Simulation summary

Crystal; Symmetry; System; Functional; Remark; Result
α-quartz silica; P3₂21; As(Si)-S(O) complex, charge -1, atom: S with 1 Si at 2.08 Å and 1 As at 2.28 Å, part of the defect; HSE06 ΔSCF on r2SCAN geometries; such values missed their lab check, which had only other elements; core-level S 2p binding-energy shift (relative to S on O's site at charge 0) -1.50 eV
a regular Si-O bond near the interface of SiO2 on Si(001); -; 0.7 Å into the amorphous SiO2 from interface 1, total charge 0, reaction: among the atoms of Si-O + H2O, a step that breaks O-H and forms Si-O and O-H; DFT (r2SCAN); "one path at one site in one model; the reactants have a lower arrangement; not checked against measurements"; energy of the initial state relative to the neutral site alone and H2O in the gas 0.17 eV
amorphous In-Ga-Zn-O (In:Ga:Zn = 3:1:1); -; "O atom (bonded to 2 In and 1 Ga; to 3 In and 1 Ga without the defect; 2.89 Å from the defect) at an O vacancy holding one H (charge -1; as H on metal; the missing O was bonded to 2 In and 1 Ga; nearest metals Ga at 1.9 Å, In at 2.2 Å, In at 2.5 Å, In at 3.5 Å and In at 3.7 Å)"; DFT (r2SCAN); "not checked against measurements; a learned potential made the glass; it may ionize in a larger cell; metals trap two of the electrons, and in HSE06 such forms are almost never as stable as charge +1; without the cell's charged background, about 0.2 eV higher per unit of positive charge; with the core hole its sign may differ"; "initial-state O 1s binding-energy shift (relative to its element's mean in the defect-free film) -0.04 eV; initial-state O 1s binding-energy shift (relative to the same atom without the defect) 0.04 eV"
Rh_5 on clean TaC(100); -; prior to any reaction with the substrate; DFT-PBEsol; "the same calculation in r2SCAN+rVV10 missed its lab check; a larger cell may hold a lower, longer shape"; energy of the heaped or upright form less the flat-lying form 0.18 eV
gaseous dicarbonyl(cyclopentadienyl)cobalt (CoCp(CO)2); -; "C atom (bonded to O and Co; one of 2 alike), isolated molecule"; r2SCAN on r2SCAN+rVV10 geometries; -; "Bader charge of C (ground state) 0.96 e; Bader charge of C (with the core hole, counting its charge) 0.42 e"
thermal ALD of rhodium on Rh(111) by successive exposures to Rh(N,N'-dimethylacetamidinate)(CO)₂, NH₃ and H₂; -; doses: 10 Pa for 2 s then 100 Pa for 10 s then 100 Pa for 10 s, with 5 s purges, Me-amd: N,N'-dimethylacetamidinate; a mean-field microkinetic model on r2SCAN+rVV10//rev-vdW-DF2 (worse than guessing on published processes); "this model missed its lab check; the model has no sink for the precursor's carbon, so any that stays limits growth; the slab's lower magnetic state isn't used; self-limited growth"; net Rh growth per cycle (300 °C) 3.7 atoms/nm²
sapphire (alumina); -; Caᵢ defect, in the lowest-energy configuration along its migration path; DFT (r2SCAN); not checked against measurements; "relaxation volume (charge +2, Fermi level at the valence band top) 23.1 Å³; relaxation volume (charge +2, Fermi level at the conduction band bottom) 39.0 Å³"
hexagonal germanium dioxide; -; V(O) defect, charge +1, spin 1/2, about C1 symmetry, nucleus: O with 2 Ge at 1.74 to 1.77 Å, 1.77 Å from the atom with the most spin, the lower in isotropic coupling's size of 2 such; DD-PBE0 on HSE06 geometries; this charge is never the stable one; "isotropic ¹⁷O hyperfine coupling a -29.8 MHz; axial ¹⁷O hyperfine coupling b (A∥ = a + 2b) -21.9 MHz; quadrupole coupling eQVzz/h of ¹⁷O -6.85 MHz; net spin on the atom (in its Voronoi cell) 0.120 electrons"
4H-silicon carbide; -; P(Si)-Cᵢ complex, 4H polytype, charge state -1, C1 symmetry, close to Cs; PBEsol at r2SCAN's lattice; -; "bond length C-C (at the defect) 1.446 Å; bond length P-C (the shortest at the defect) 1.638 Å"
the aqueous cleavage of the Ge-H bond of Ge(SiH3)(OH)2-H (a cluster model of SiGe) by OH⁻; -; 3 further explicit waters, etchant at 1 mol/L, associative path; ωB97M-V/SMD//B3LYP-D4; this method missed its lab check; electronic energy of the product complex relative to the separated reactants -59.8 kJ/mol
MoCl(CO)₃(g) dissociating to MoCl(CO)₂(g) and CO(g); -; -; ωB97M-V//ωB97X-D3(BJ); "not checked against measurements; a ground state's spin is unsure"; bond dissociation energy at 0 K 1.68 eV
gaseous Ga(NMe2)3; -; name: tris(dimethylamido)gallium; ωB97M-V//ωB97X-D3(BJ); -; "Ga 4p share of the extra electron's orbital in the relaxed anion 38 %; N 2p share of the extra electron's orbital in the relaxed anion 23 %; Ga 4s share of the extra electron's orbital in the relaxed anion 21 %; H 1s share of the extra electron's orbital in the relaxed anion 5 %; share of the extra electron's orbital in the relaxed anion that lies outside the free atoms' occupied shells 7 %; root-mean-square radius of the extra electron's orbital in the relaxed anion 2.3 Å"
CH₃CCH₃ on W(110); -; -; rev-vdW-DF2; -; "net Bader charge on the adsorbate -0.80 e; work function change on adsorption (one adsorbate per 1.14 nm²) -0.73 eV; highest harmonic wavenumber of the adsorbate 2992 cm-1"
amorphous In-Ga-Zn-O (In:Ga:Zn = 4:1:1); -; "O atom (bonded to 2 In and 1 Ga; 1.81 Å from the defect) at interstitial H (charge +1; as a hydroxyl; nearest metals Ga at 2.5 Å, In at 2.5 Å, In at 2.5 Å, Zn at 2.7 Å and In at 3.3 Å)"; HSE06 on r2SCAN geometries; "such values missed their lab check; a learned potential made the glass"; quadrupole coupling C_Q of ¹⁷O 2.57 MHz
gaseous Ru(CO)(CNMe); -; name: carbonyl(methyl isocyanide)ruthenium; B2GP-PLYP-D3(BJ)//ωB97X-D3(BJ); "not checked against measurements; a ground state's spin is unsure"; "vertical ionization energy 7.00 eV; adiabatic ionization energy 6.76 eV; vertical electron affinity 0.58 eV; adiabatic electron affinity 1.15 eV"
the gas-phase reaction CoHF → Co + HF; -; -; PBE0-D3(BJ); not checked against measurements; "activation enthalpy at 298 K (one step) 214.5 kJ/mol; activation entropy at 298 K and 1 bar (one step) 17 J/(mol K)"
reaction Ni(iPr-amd)2* → Ni(iPr-amd)* + iPr-amd* on Al/Ni-terminated NiAl(110) precovered with 0.6 iPr-amd per nm²; -; 1.64 nm² cell, iPr-amd: N,N'-diisopropylacetamidinate; harmonic transition-state theory on optB88-vdW//rev-vdW-DF2; "the same calculation in rev-vdW-DF2 missed its lab check on clean surfaces' barriers; the barrier may be far too high, as the top wasn't joined to the reactant; no saddle, as the path falls straight to the products; may be too fast, as any rise to the separated fragments isn't counted"; "log10 of the forward rate constant in s⁻¹ (200 °C) 5.3; log10 of the forward rate constant in s⁻¹ (300 °C) 5.9; log10 of the forward rate constant in s⁻¹ (400 °C) 6.3"
the gas-phase dissociation RuHCl2 → RuCl2 + H; -; -; PBE0-D3(BJ)//ωB97X-D3(BJ); not checked against measurements; bond dissociation energy at 0 K 2.24 eV
oxygen-deficient antipolar Pbca ZrO₂ with cation fractions of 6.25% La and 6.25% Ga compensated by vacancies at 3.12% of the oxygen positions; -; cell and ions relaxed to zero stress, single Zr₂₈La₂Ga₂O₆₂ SQS cell; r2SCAN+rVV10; -; "effective coordination number of O 3.3; mean bond length of O 2.137 Å"
LaF3(0001); -; ligand transfer F* + Hhfac → hfac* + HF, which hands hfac to a top La atom (originally bonded to 9 F), 1.33 nm² cell; r2SCAN+rVV10; the saddle may be that of another motion; "zero-point correction to the activation barrier (from the adsorbed state) -0.06 eV; zero-point correction to the transition-state energy (relative to the separated reactants) -0.03 eV"
rhombohedral lanthanum aluminate; -; Ru(Al) defect; r2SCAN with HSE06 band edges; such peaks were too low in GaN; emission peak if radiative (hole capture at charge 0) 1.93 eV
zinc-blende SiGe; F-43m; Rh on Si's site, an ordered alloy, in its lowest form at each charge; hybrid DFT (HSE06); "the same atoms are lower as another defect; not checked against measurements"; "change in formation energy at a hydrostatic volume change of -1.5% (charge 0) -12 meV; change in formation energy at a hydrostatic volume change of +1.5% (charge 0) 11 meV; change in formation energy at -2% biaxial strain in the (001) plane in the most favourable orientation (charge 0) -165 meV; change in formation energy at +2% biaxial strain in the (001) plane in the most favourable orientation (charge 0) -68 meV; change in formation energy at -1% strain under uniaxial stress along [110] in the most favourable orientation (charge 0) -35 meV; change in formation energy at +1% strain under uniaxial stress along [110] in the most favourable orientation (charge 0) -61 meV"
a-HfSiO₄; -; reaction Si-O + H2O → Si-OH + H-O of one molecule with one Si-O bond, one typical bond, r = 1.62 Å, θ(Si–O–Si) = 140°, nearest neighbors of attacked Si: 4 O, of leaving O: 2 Si; rev-vdW-DF2 on r2SCAN+rVV10 geometries; "barely checked against measurements; a learned potential made the glass; other bonds change too; probably about 0.2 eV too low, to judge by coupled cluster on molecules; the search is unsure in glasses with a metal; the highest of 2 saddles; includes the molecule's move from another atom, where it may react more easily"; activation barrier (from the molecule's lowest state beside the bond) 2.61 eV
diamond (carbon); -; N(C) defect, lowest formation energy configuration for each q; DD-r2SCAN; -; "lowest principal value of the elastic dipole (positive if it expands the crystal) (charge -1, Fermi level at the valence band top) -4.7 eV; middle principal value of the elastic dipole (positive if it expands the crystal) (charge -1, Fermi level at the valence band top) -4.7 eV; highest principal value of the elastic dipole (positive if it expands the crystal) (charge -1, Fermi level at the valence band top) 30.4 eV"
amorphous Ga₂O₃; -; "Ga atom (bonded to 4 O; 2.36 Å from the defect) at interstitial H (charge -1; as a hydroxyl; nearest metals Ga at 2.4 Å, Ga at 2.4 Å, Ga at 2.8 Å, Ga at 3.0 Å and Ga at 3.3 Å)"; LAK on r2SCAN geometries; "such values missed their lab check; a learned potential made the glass; metals trap two of the electrons, and in HSE06 such forms are almost never as stable as charge +1; includes a lasting rearrangement of the glass"; quadrupole coupling C_Q of ⁷¹Ga -14.8 MHz
Cu3Au-type Ir₃Hf; -; -; RPBE; not checked against measurements; "Fermi surface area summed over both spins 37.1 Å⁻²; mean Fermi velocity 5.60 ×10⁵ m/s; density of states at the Fermi level 0.813 states/(eV atom)"
aluminum (111) surface, bare before adsorption, with 4.8 × 10¹⁴ I atoms/cm² adsorbed; -; reaction I(g) → I(surface), surface unit cell of 0.83 nm²; r2SCAN+rVV10; this method missed its lab check; mean reaction energy (from zero up to this coverage) -2.51 eV
amorphous InGaZnO₄; -; O atom (neighbours Ga at 1.93 Å (which has 5 O), In at 2.16 Å (6 O), In at 2.20 Å (6 O)), non-defective cell, melt-quench realization 4, spectrum broadened by 1 eV, photon energies calibrated using the experimental ZnO peak; LAK with a full core hole on r2SCAN geometries; "not checked against measurements; a learned potential made the glass"; "peak cross-section of the O K-edge absorption (1st of 3 peaks) 1.17 Mb; peak cross-section of the O K-edge absorption (2nd of 3 peaks) 0.65 Mb; peak cross-section of the O K-edge absorption (3rd of 3 peaks) 0.63 Mb"
interstitial H in amorphous In-Ga-Zn oxide (In:Ga:Zn = 2:1:1); -; charge -1, as a hydroxyl whose O is bonded to Zn at 1.99 Å, In at 2.23 Å, In at 2.35 Å, with the next O 2.46 Å from H; DFT (r2SCAN); "a learned potential made the glass; this method's wavenumbers just missed their lab check"; "harmonic O-H stretch wavenumber 3678 cm-1; O-H bond length 0.969 Å; Bader charge of H 0.56 e"
aluminum nitride (AlN); -; Hg(Al) defect, spin-polarized, total moment 2 μB at charge state +1 and 1 μB at charge state 0; HISS; "from an extrapolated curve; such barriers missed their lab check, and real ones can be far lower"; classical capture barrier from the configuration-coordinate curves (hole capture at charge 0) 0.07 eV
fluorinated ZrO₂(001) (monoclinic), 7.5 bridging F nm⁻², after adsorption of 7.5 HF nm⁻²; -; surface unit cell of 1.07 nm²; r2SCAN+rVV10; "a rebuilt layer, which a real surface needn't reach; from a provisional projection"; "mean ICOHP of the intact back bonds to Zr before the modification (surface O bonded to 2 H of the added atoms) -6.53 eV; mean ICOHP of the intact back bonds to Zr after the modification (surface O bonded to 2 H of the added atoms) -2.69 eV"
Cl–Ag pair (neutral atoms, isolated); -; ΔE = E_pair − ΣE_atom, lowest electronic state identified; scalar-relativistic CCSD(T); not checked against measurements; "interaction energy (1.3 Å apart) 28.17 eV; interaction energy (1.4 Å apart) 17.33 eV; interaction energy (1.5 Å apart) 10.04 eV; interaction energy (1.6 Å apart) 5.145 eV; interaction energy (1.8 Å apart) -0.239 eV; interaction energy (2 Å apart) -2.401 eV"